| compound | space group | theory | cell volume per atom [Å^3/atom] |
|---|---|---|---|
| Ba<sub>3</sub>Ca<sub>2</sub>Ag<sub>2</sub> | C2/m, #12 | DFT (r2SCAN) | 41.6 |
| SrPt<sub>2</sub>Be<sub>2</sub> | Fddd, #70 | DFT (r2SCAN) | 17.4 |
| Ca<sub>2</sub>PdPt<sub>3</sub>Ga<sub>4</sub> | P-4m2, #115 | DFT (r2SCAN) | 18.7 |
| LaPtInGa<sub>2</sub> | P4/nmm, #129 | DFT (r2SCAN) | 21.6 |
| Pr<sub>2</sub>Rh<sub>3</sub>Ge<sub>5</sub> | Ibam, #72 | DFT (r2SCAN) | 18.5 |
| Ca<sub>2</sub>LaZn<sub>3</sub> | P4/mmm, #123 | DFT (r2SCAN) | 25.2 |
| Mo4Al | I4/m | DFT (r2SCAN) | 15.4 |
| Y<sub>2</sub>CoPt<sub>4</sub>Ga<sub>3</sub> | P-4m2, #115 | DFT (r2SCAN) | 18.0 |
| Ti<sub>2</sub>Ni<sub>2</sub>Sn | Cmmm, #65 | DFT (r2SCAN) | 15.3 |
| LaPdGa2Ge | Imm2 | DFT (r2SCAN) | 19.6 |
| Ti2GdNaO6 | Pmn21 | DFT (r2SCAN) | 11.1 |
| La<sub>2</sub>Ga<sub>2</sub>Al<sub>5</sub> | P4/mmm, #123 | DFT (r2SCAN) | 21.1 |